DFT results

C$_{26}$H$_{26}$Cd$_{2}$N$_{4}$O$_{10}$ [P$\bar{1}$] was studied in r2SCAN+rVV10, where its closest H–O contact distance equals 0.98 Å, its closest H–C contact distance equals 1.08 Å, its closest C–O contact distance equals 1.26 Å, its closest N–C contact distance equals 1.32 Å, its closest C–C contact distance equals 1.37 Å and its closest N–Cd contact distance equals 2.23 Å. Li$_{3}$Y$_{2}$ScS$_{6}$ [C2/m] was studied in r²SCAN, where its closest Sc–S contact distance equals 2.61 Å, its closest Li–S contact distance equals 2.63 Å and its closest Y–S contact distance equals 2.72 Å. Within r2SCAN+rVV10, Ca6As2PBr3 [C2/m] is found to have a closest Ca–P contact distance of 2.83 Å, a closest Ca–As contact distance of 2.87 Å and a closest Ca–Br contact distance of 3.17 Å. Ni2 Pt4 Sc1 Ta1 [Pmm2, No. 25] was studied in r²SCAN, where its closest Ni–Pt contact distance equals 2.67 Å, its closest Ta–Pt contact distance equals 2.69 Å and its closest Sc–Pt contact distance equals 2.71 Å. Ba$_{3}$NSe [C2/c] was studied in r2SCAN+rVV10, where its closest Ba–N contact distance equals 2.57 Å and its closest Ba–Se contact distance equals 3.22 Å. La$_{2}$Cu$_{2}$SnSi [P$\bar{6}$m2] was studied in r²SCAN, where its closest Cu–Si contact distance equals 2.54 Å, its closest Cu–Sn contact distance equals 2.54 Å and its closest La–Cu contact distance equals 3.23 Å. ScHfSnC [P-3m1] was studied in r²SCAN, where its closest Sc–C contact distance equals 2.28 Å, its closest Hf–C contact distance equals 2.29 Å and its closest Hf–Sn contact distance equals 3.07 Å. Within r²SCAN, Zr$_{2}$CoNi$_{3}$Si$_{4}$ [P$\bar{4}$m2] is found to have a closest Ni–Si contact distance of 2.22 Å, a closest Co–Si contact distance of 2.27 Å and a closest Zr–Si contact distance of 2.90 Å. RuIrSi$_{2}$ [Cm] was studied in r²SCAN, where its closest Ir–Si contact distance equals 2.43 Å and its closest Ru–Si contact distance equals 2.44 Å. β-copper tetraborate was studied in r²SCAN, where its closest B–O contact distance equals 1.42 Å and its closest Cu–O contact distance equals 1.96 Å. Within r²SCAN, Cs3(BH4)(B12H12) [P23] is found to have a closest B–H contact distance of 1.19 Å and a closest Cs–H contact distance of 2.82 Å. AgMnPtO$_{6}$ [C2/c] was studied in r²SCAN, where its closest Mn–O contact distance equals 1.83 Å, its closest Pt–O contact distance equals 1.94 Å and its closest Ag–O contact distance equals 2.10 Å. Rb$_{2}$HfCl$_{4}$F$_{2}$ [C2/m] was studied in r2SCAN+rVV10, where its closest Hf–F contact distance equals 1.97 Å, its closest Hf–Cl contact distance equals 2.47 Å and its closest Rb–F contact distance equals 2.81 Å. Within r²SCAN, WFeSi [Pnma] is found to have a closest Fe–Si contact distance of 2.30 Å and a closest W–Si contact distance of 2.53 Å. Within r2SCAN+rVV10, Na3LiAt4 [Cmmm] is found to have a closest Li–At contact distance of 3.17 Å and a closest Na–At contact distance of 3.25 Å. Within r2SCAN+rVV10, InS [C2/m] is found to have a closest In–S contact distance of 2.55 Å. Within r2SCAN+rVV10, Ba2ZrSeS3 [Immm] is found to have a closest Zr–S contact distance of 2.48 Å, a closest Zr–Se contact distance of 2.58 Å and a closest Ba–S contact distance of 3.05 Å. Ag$_{2}$AuZnGa [P2$_{1}$/m] was studied in r²SCAN, where its closest Au–Ga contact distance equals 2.74 Å, its closest Zn–Ga contact distance equals 2.76 Å and its closest Ag–Ag contact distance equals 2.79 Å. Within r²SCAN, Sc$_{5}$Fe [C2/m] is found to have a closest Sc–Fe contact distance of 2.64 Å and a closest Sc–Sc contact distance of 3.06 Å. Ba3P2 [I-42d] was studied in r2SCAN+rVV10, where its closest Ba–P contact distance equals 3.11 Å. CuFe$_{2}$H$_{2}$As$_{2}$O$_{10}$ [P$\bar{1}$] was studied in r2SCAN+U, where its closest H–O contact distance equals 0.99 Å, its closest As–O contact distance equals 1.66 Å, its closest Cu–O contact distance equals 1.89 Å and its closest Fe–O contact distance equals 1.91 Å. Cs$_{3}$RbCu$_{2}$P$_{2}$ [Pm] was studied in r2SCAN+rVV10, where its closest Cu–P contact distance equals 2.22 Å, its closest Rb–Cu contact distance equals 3.52 Å and its closest Cs–Cu contact distance equals 3.53 Å. Within r²SCAN, Mg$_{7}$Rh [R$\bar{3}$m] is found to have a closest Mg–Rh contact distance of 2.73 Å and a closest Mg–Mg contact distance of 2.79 Å. Within r²SCAN, LiSrTlSn [R3m] is found to have a closest Li–Sn contact distance of 2.83 Å, a closest Li–Tl contact distance of 2.97 Å and a closest Sr–Tl contact distance of 3.44 Å. Within r²SCAN, B$_{4}$CO$_{4}$ [I$\bar{4}$] is found to have a closest B–O contact distance of 1.49 Å and a closest B–C contact distance of 1.56 Å. Within r²SCAN, TiPd3In [C2/m] is found to have a closest Ti–Pd contact distance of 2.62 Å, a closest Pd–Pd contact distance of 2.71 Å and a closest Pd–In contact distance of 2.74 Å. C$_{8}$H$_{20}$O$_{4}$P$_{2}$Se$_{5}$ [P$\bar{1}$] was studied in r2SCAN+rVV10, where its closest C–H contact distance equals 1.09 Å, its closest C–O contact distance equals 1.46 Å, its closest P–O contact distance equals 1.58 Å, its closest P–Se contact distance equals 2.08 Å and its closest Se–Se contact distance equals 2.36 Å. Rb$_{3}$Na$_{2}$Cl$_{3}$F$_{2}$ [I4/mmm] was studied in r2SCAN+rVV10, where its closest Na–F contact distance equals 2.29 Å, its closest Na–Cl contact distance equals 2.68 Å and its closest Rb–Cl contact distance equals 3.18 Å. Ba$_{3}$Hf$_{2}$O$_{5}$S$_{2}$ [I4/mmm] was studied in r²SCAN, where its closest Hf–O contact distance equals 2.05 Å, its closest Hf–S contact distance equals 2.62 Å and its closest Ba–O contact distance equals 2.94 Å. Within r2SCAN+rVV10, Na$_{2}$Cu$_{2}$Te$_{3}$ [C2/m] is found to have a closest Cu–Te contact distance of 2.58 Å and a closest Na–Te contact distance of 3.06 Å. Within r²SCAN, Gd$_{3}$CmZr$_{4}$O$_{14}$ [R$\bar{3}$m] is found to have a closest Zr–O contact distance of 2.09 Å, a closest Gd–O contact distance of 2.28 Å and a Cm–O nearest-neighbor distance of 2.33 Å. Rb3Sc3NpS8 [R-3m] was studied in r2SCAN+rVV10, where its closest Sc–S contact distance equals 2.61 Å, its closest Np–S contact distance equals 2.69 Å and its closest Rb–S contact distance equals 3.29 Å.